Computed values

Calculations on Ag6Cu (R-3) with r²SCAN+rVV10 yield a density of states within about 0.2 eV of the Fermi level of 0.252 states/eV per atom.
With r²SCAN+D3(BJ)+SOC, we obtain for triclinic Al<sub>16</sub>P<sub>10</sub>SiAs<sub>5</sub> (P1) (middle one of the dopant pairs) (remark: doubtful: it includes the strain energy of another functional's geometry) an interaction energy of the pair (negative for attraction) of -0.140 eV.
With PET-OMat-S (machine-learned potential), we obtain for the (110) surface of ZrNiBi (F-43m) (8.8 Å film) a surface energy of 0.84 J/m2.
Calculations on the point defect Zr<sub>Y</sub> in tetragonal AlSc<sub>2</sub>YC (P4/mmm) (1 out of 8) with optB88-vdW (remark: doubtful: the average over energy may be far from the value at the Fermi level itself, and can even change the other way) yield a density of states within about 0.4 eV of the Fermi level of 0.358 states/eV per atom.
With GGA-PBEsol, we obtain for the point defect Cu<sub>Co</sub> in hexagonal CoZr<sub>5</sub>Sb<sub>3</sub> (P6<sub>3</sub>/mcm) (1 out of 4) a density of states within about 0.4 eV of the Fermi level of 0.690 states/eV per atom.
With HSE, we obtain for Pt substituting for Au in BaAuCu (P-6m2) (1 in 8) (remark: doubtful: it includes the strain energy of another functional's geometry) a substitution energy of -0.37 eV.
With r²SCAN+rVV10+SOC, we obtain for tetragonal Bi<sub>2</sub>IrSc<sub>4</sub> (I4/mcm) (remark: doubtful: it includes the strain energy of another functional's geometry) a formation energy of -0.86 eV/atom.
With r²SCAN, we obtain for Cl substituting for Se in Ag2CdSnSe4 (I-42m) (1 in 20) (remark: doubtful) a substitution energy of -0.12 eV.
With PBEsol+DMFT, we obtain for Ru substituting for Ge in ilmenite-type MgGeO3 (R-3) (25% Ru) a largest lasting moment of a d shell in the paramagnet of 1.754 μB and a largest instantaneous moment of a d shell of 2.083 μB.
Calculations on a neutral Ti vacancy (8-fold site) in Ti5Co3 (P63/mcm) (32-atom cell) with GGA-PBEsol yield a density of states within about 0.4 eV of the Fermi level of 1.110 states/eV per atom.
Calculations on Al substituting for Cu in Sr2CuF6 (Cmce) (1 in 4) with r²SCAN yield a net spin moment of the cell of 2 μB and a largest spin moment on one atom of 0.765 μB.
With PET-OMat-S+D3(BJ) (machine-learned potential), we obtain for the neutral point defect V<sub>As</sub> (site 2 of 4) in monoclinic Ga<sub>3</sub>PAs<sub>2</sub> (Pm) (24-atom cell, chemical potentials of the pure elements) a formation energy of 2.91 eV.
With HSE, we obtain for tetragonal TlNaO<sub>2</sub>(1 0 1) (I4<sub>1</sub>/amd) (film thickness 8.5 Å) an ionization potential of 5.44 eV.
With rev-vdW-DF2, we obtain for a (110)-oriented slab of RuY<sub>2</sub>Ca (about 10 Å thick, orientation given in the ordered crystal's axes, with strontium in place of the outermost calcium) a work function of 3.05 eV.
With HSE, we obtain for the point defect Ge<sub>Bi</sub> (3-fold site) in HP-Bi<sub>2</sub>O<sub>3</sub> (P31c) (1 out of 16) (remark: doubtful: the cell isn't fully relaxed) a theoretical widest gap near the Fermi level of 1.978 eV, a theoretical gap between filled and empty levels of 1.978 eV, a net spin moment of the cell of 1 μB and a largest spin moment on one atom of 0.136 μB. Experimentally, undoped Bi2O3 (α, monoclinic, P21/c) has a band gap of 2.8 eV.
Calculations on the neutral point defect Ir<sub>Mo</sub> in orthorhombic Co<sub>4</sub>Ir<sub>2</sub>MoTa (Amm2) (periodic cell with 32 atoms) with GGA-PBEsol yield a density of states within about 0.4 eV of the Fermi level of 0.907 states/eV per atom, a spin polarisation near the Fermi level of 0.80 %, a net spin moment of the cell of 5.588 μB and a largest spin moment on one atom of 0.620 μB.
With r²SCAN, we obtain for the (010) surface of AgH3NBr (P21/m) (11.8 Å film) an electron affinity of 2.59 eV.
Calculations on a (100)-oriented slab of ScY<sub>4</sub>Sb<sub>5</sub> (slab thickness ca. 14 Å, Miller indices {310} referred to the underlying cubic lattice) with r²SCAN yield a density of states within about 0.2 eV of the Fermi level of 0.117 states/eV per atom.
With GGA-PBEsol, we obtain for the (10-11) surface of RaAs2O6 (P-31m) (13.9 Å film) an ionization potential of 6.56 eV.
With HISS, we obtain for the point defect S<sub>Se</sub> in cubic Rb<sub>2</sub>SeCl<sub>6</sub> (Fm-3m) (1 out of 4) a theoretical widest gap near the Fermi level of 3.382 eV and a theoretical gap between filled and empty levels of 3.382 eV.
With r²SCAN, we obtain for the (110) surface of LaScAl2 (P4/mmm) (5.0 Å film) a surface energy of 1.05 J/m2.
With r²SCAN+D3(BJ), we obtain for Sn2TeS6 (P-31m) a hole mass (harmonic mean over directions) of 1.475 m_e.
With r²SCAN, we obtain for Ge substituting for O in BaWO4 (C2/c) (1 in 16) a substitution energy of 7.50 eV.
Calculations on the point defect Ge<sub>Si</sub> in orthorhombic HgCu<sub>2</sub>SiS<sub>2</sub>Se<sub>2</sub> (Fmm2) (1 out of 4) with GGA-PBEsol yield a substitution energy of 0.63 eV.